DFT results

Q: What does r2SCAN+rVV10 give for the etch step (*Si)2(*SiH)SiH + H2O(g) + H2O(g) → (*Si)(*SiH)SiH(OH) + *SiH + H2O(g) (H2O breaking the Si-Si back bond, with a second H2O as the proton's relay) on Si(100)-(2×1), with one H on each dimer atom (1.18 nm² cell)?
A: The r(Si-O) at the TS, bond formed is 1.72 angstrom, the r(O-H) at the TS, bond formed is 1.03 angstrom, the r(Si-H) at the TS, bond formed is 1.87 angstrom, the O–H distance at the saddle point, shorter of two bonds broken by the reaction is 1.16 angstrom, the O-H interatomic distance at the saddle point, longer of two bonds the reaction breaks is 1.48 angstrom and the Si–Si distance at the saddle point, bond broken by the reaction is 3.24 angstrom.

Q: What does r2SCAN+rVV10 give for one Kr atom in non-crystalline SiCN hydrogenated to 39 at.% H (cell formula Si<sub>36</sub>N<sub>22</sub>C<sub>28</sub>H<sub>54</sub>) (guest at the saddle point, in the migration bottleneck of one glass model, centred 2 Å from the nearest atom before gas insertion, tightest contact Kr to H 2.26 Å) (remark: the glass is a bond-switching model)?
A: The net charge on the Kr atom by Bader partitioning is 0.00 e, the max. glass-atom displacement is 0.56 angstrom and the glass strain energy is 0.39 eV.

Q: What does r2SCAN-D4//ωB97X-D3(BJ) give for the gas-phase dissociative ionization e⁻ + Ge(CH2tBu)Cl3 → Ge(CH2tBu)Cl2 + Cl⁺ + 2 e⁻ (remark: not checked against measurements)?
A: The thermodynamic threshold (T = 0 K) is 16.90 eV.

Task: estimate the HSE06 ΔSCF on r2SCAN geometries result for a Zn atom (neighbours O at 1.90, 1.97 and 2.03 Å; H at 1.65 Å; nearest metal Ga at 2.97 Å; 1.65 Å from the defect) at an O vacancy holding two H (charge +2; as one H on metal and a hydroxyl; the missing O was bonded to 3 In and 1 Zn; nearest metals Zn at 1.7 Å, In at 2.2 Å, In at 2.3 Å, In at 2.5 Å and Zn at 3.0 Å) in InGaZnO<sub>4</sub> with an amorphous structure (remark: not checked against measurements; a learned potential made the glass; without the cell's charged background, about 0.2 eV higher per unit of positive charge).
Answer: Zn 2p core-level shift (CLS) from the mean Zn binding energy in the pristine film 0.55 eV

Q: What does ωB97X-D3(BJ) give for gaseous ZrCl3(OMe) (name: trichloro(methoxo)zirconium)?
A: The Zr–Cl interatomic distance (central atom to ligand) is 2.340 angstrom, the d(Zr–O) is 1.866 angstrom, the minimum Cl-Zr-Cl angle is 110 degrees, the max. bond angle Cl-Zr-Cl is 111 degrees, the θ<sub>min</sub>(Cl–Zr–O) is 108 degrees and the max. bond angle Cl-Zr-O is 109 degrees.

Task: estimate the rev-vdW-DF2 result for an ordered monolayer of the sulfonic acid C12H26O3S (R-SO3H → RSO3* + H*, R = dodecyl, H* on a surface anion) on pristine (0001) face of the α polymorph of Al<sub>2</sub>O<sub>3</sub> (coverage 3.41 molecules nm⁻², 2 per surface cell).
Answer: number of gauche dihedrals in the tail chains 0 per cell, average number of bonds formed with the substrate 1.5 per molecule and mean bonding distance between oxygen in the molecule and aluminum in the surface 1.84 angstrom

Task: estimate the PBEsol on r2SCAN+rVV10 geometries result for Hf-doped anatase TiO<sub>2</sub> (1 Hf replacing Ti per 8 f.u.) (film with -2% equibiaxial strain in the (001) plane, P-4 symmetry, undistorted anatase axes ordered a ≤ b) (remark: not checked against measurements).
Answer: avg. O Born effective charge (BEC, aa component) -3.19 e, average Born effective charge of O along the b axis -3.19 e and site-averaged BEC of O along c -2.71 e

Task: estimate the PBEsol result for the C_N substitutional defect in the TiN(001)/m-HfO<sub>2</sub>(010)/TiN(001) heterostructure (at interface 1, in the electrode monolayer next to the oxide, with 5 Ti–defect bonds, 9.4×10¹³ cm⁻²) (remark: one site in one model).
Answer: Bader effective charge of the C atom (negative = electrons gained) -1.66 e

Q: What does r2SCAN ΔSCF on r2SCAN+rVV10 geometries give for a C atom (bonded to H and 2 C, and to Ru of the surface; one of 4 alike) of intact adsorbed benzotriazole on clean Ru(0001) (coverage 0.99 × 10¹⁴ cm⁻²) (remark: its lab check passed, but had no case like this)?
A: The binding energy E<sub>b</sub> of the carbon 1s level with respect to the Fermi energy after calibration to one experimental line is 284.27 eV.

Task: estimate the optB88-vdW//rev-vdW-DF2 result for the decomposition of the MoCl adsorbate to Mo and Cl adatoms on molybdenum (110) (remark: this method puts whole depositions too far uphill).
Answer: reaction energy with each species adsorbed separately -0.28 eV

Task: estimate the HSE06 result for a nitrogen monovacancy in beta-N<sub>4</sub>Si<sub>3</sub> (on N bonded to 3 Si at 1.73 Å on average, magnetization 1 μB per cell at charge +2 and 0 μB per cell at charge +1) (remark: one charge is never the lowest (negative U); such values missed their lab check).
Answer: effective mode energy in charge state +2, one-dimensional +2/+1 configuration coordinate 32 meV, energy released on relaxing charge state +1 from the equilibrium geometry of charge state +2 to its own 1.63 eV, Huang–Rhys S of the final charge state +1 after a vertical transition at the geometry of charge state +2 36, effective mode energy in charge state +1, one-dimensional +2/+1 configuration coordinate 41 meV and luminescence band width at 0 K for capture of an electron by the defect with charge +2 0.65 eV

Task: estimate the r2SCAN on r2SCAN+rVV10 geometries result for the reaction Si-O + H2O → Si-OH + H-O of one molecule with one Si-O bond in amorphous Hf2Si2O5N2 (mean over 3 typical bonds) (remark: barely checked against measurements; a learned potential made the glass; probably about 0.2 eV too low, to judge by coupled cluster on molecules; the search is unsure in glasses with a metal; at some sites the attacked bond doesn't fully break; a higher saddle may lie on the way; includes the molecule's move from another atom, where it may react more easily; at some sites a higher saddle may lie on the way).
Answer: reaction barrier measured from the molecule's most stable state beside the bond 2.08 eV

Q: What does ωB97M-V/SMD//B3LYP-D4 give for the aqueous oxidation of the Si-Si bond of SiH2(SiH3)-SiH3 (a cluster model of silicon) by H2O2 with HCl (3 further explicit waters, etchant at 1 mol/L, its parts already together, one-step oxidation) (remark: this method missed its lab check)?
A: The free energy of the pre-reaction complex with respect to the isolated reactants at 25 °C is 27.4 kJ mol⁻¹, the Gibbs energy of the transition state relative to the separated reactants (2 Si-O bonds form, Si-Si breaks, O-O breaks and H transfer, 25 °C) is 143.0 kJ/mol and the ΔG of the product complex vs. separated reactants (25 °C) is -472.1 kJ mol⁻¹.

Task: estimate the PBE0-D3(BJ)/SMD//B3LYP-D4 result for the Si-O bond-breaking step in wet etching of low-k SiCOH (modeled by the Si(OSiH<sub>3</sub>)<sub>2</sub>(CH<sub>3</sub>)-OSiH<sub>3</sub> cluster) by aqueous OH⁻ (with 3 extra explicit water molecules and 1 M etchant, via an associative route) (remark: this method missed its lab check).
Answer: Δ‡G at 25 °C (greatest increase from the reactants or any preceding local minimum) 65.1 kJ mol⁻¹ and log10 of the Eyring rate constant per bond (s⁻¹) at 25 °C and 1 M etchant 1.4

Task: estimate the scalar-relativistic r2SCAN result for an isolated pair of neutral Mn and Cd atoms (lowest electronic state found, relative to the separate atoms) (remark: not checked against measurements).
Answer: interaction energy at a separation of 1.3 Å 42.81 eV, interaction energy at a separation of 1.4 Å 29.21 eV, interaction energy at a separation of 1.5 Å 19.78 eV, interaction energy at a separation of 1.6 Å 13.27 eV, interaction energy at a separation of 1.8 Å 6.011 eV and interaction energy at a separation of 2 Å 2.706 eV

Q: What does r2SCAN ΔSCF on r2SCAN+rVV10 geometries give for a C atom (in a molecule with no bond to the surface; bonded to H and 2 C; one of 5 alike) of intact adsorbed PhSH on α-cristobalite SiO<sub>2</sub>(101) surface with 4.9 single silanol groups per nm² (coverage 0.61 × 10¹⁴ cm⁻²) (remark: its lab check passed, but had no case like this)?
A: The carbon 1s ionisation energy referred to the adsorbate-free surface's vacuum level after calibration against a single measured line is 290.17 eV.

Task: estimate the HSE06 result for zirconium-site palladium in baddeleyite (O<sub>2</sub>Zr) (lowest formation energy configuration for each q) (remark: the supercell may bias an open shell's anisotropy; not checked against measurements).
Answer: defect level E(0/-1) − E<sub>v</sub>, hydrostatic strain with ΔV/V₀ = -1.5% 2.395 eV, defect level E(0/-1) − E<sub>v</sub>, hydrostatic strain with ΔV/V₀ = +1.5% 2.228 eV, defect level E(0/-1) − E<sub>v</sub>, (001) biaxial strain of -2% 2.637 eV, defect level E(0/-1) − E<sub>v</sub>, (001) biaxial strain of +2% 2.025 eV, (0/-1) charge transition level above the VBM at -1% strain under uniaxial stress along [100] 2.367 eV and (0/-1) charge transition level above the VBM at +1% strain under uniaxial stress along [100] 2.242 eV

Task: estimate the HSE06 + a hydrogenic model with r2SCAN's band mass result for cadmium-site yttrium in zinc-blende CdS (remark: this method missed its lab check).
Answer: E(0/+1) - E<sub>VBM</sub> 2.08 eV and donor ionization energy (0/+1) 0.03 eV

Task: estimate the a collision-limit estimate on CCSD(T)//PBE0-D3(BJ) result for the gas-phase reaction MnCl → Mn + Cl (remark: not checked against measurements).
Answer: log10 of an upper bound on the high-pressure rate constant in s⁻¹ at 200 °C -22.4, log10 of an upper bound on the high-pressure rate constant in s⁻¹ at 300 °C -16.0 and log10 of an upper bound on the high-pressure rate constant in s⁻¹ at 400 °C -11.5

Q: What does PBEsol give for SrHfO<sub>3</sub> (perovskite) (coherent (111) film at -2% biaxial strain, one P21/c domain, pseudocubic axes a, b, c from shortest to longest, 0 K, strain held constant) (remark: not checked against measurements)?
A: The average static dielectric constant is 26.3, the total (electronic + ionic) out-of-plane dielectric constant is 29.8, the static κ along the a axis is 26.7, the static dielectric constant along b is 26.0 and the static ε<sub>r</sub> along c is 26.0.

Q: What does PBEsol (partly with r2SCAN force constants) + T-matrix and Boltzmann transport give for beryllium-site carbon in wurtzite BeO (charge state +2, free-carrier scattering neglected, defect concentration 1 × 10²⁰ cm⁻³, directionally averaged) (remark: the same calculation in r2SCAN missed its lab check on dopants that give free carriers; the defect's scattering is probably a little low)?
A: The lattice thermal conductivity κ<sub>L</sub> at room temperature including only the force-constant perturbation of the defect is 195 W/m·K.

Q: What does PBEsol give for BaTiO<sub>3</sub> (perovskite) ((110) film at -2% biaxial strain, space group Amm2, pseudocubic axes a ≤ b, single domain at 0 K and fixed strain) (remark: the same calculation in r2SCAN+rVV10 missed its lab check; the cell is polar, so this may be a frozen ferroelectric's response)?
A: The out-of-plane ε<sub>r</sub> between E = −1 and +1 MV/cm is 41.2, the out-of-plane induced polarization at 1 MV/cm (stiffer sense) is 3.24 μC cm⁻² and the stored energy density at an out-of-plane field of 1 MV/cm in the stiffer direction is 1.57 J/cm³.

Q: What does r2SCAN+rVV10//rev-vdW-DF2 give for HN(CH<sub>3</sub>)<sub>2</sub>* → N(CH<sub>3</sub>)<sub>2</sub>* + H* on Si-terminated TiSi(210) (b < c < a) (remark: not checked against measurements)?
A: The reaction energy with each species adsorbed separately is 0.38 eV.

Task: estimate the r²SCAN result for interstitial manganese in β-Ga<sub>2</sub>O<sub>3</sub>.
Answer: minimum Mn–O interatomic distance in charge state +4 1.83 angstrom, minimum Mn–O interatomic distance in charge state +2 1.88 angstrom and minimum Mn–O interatomic distance in charge state +1 1.90 angstrom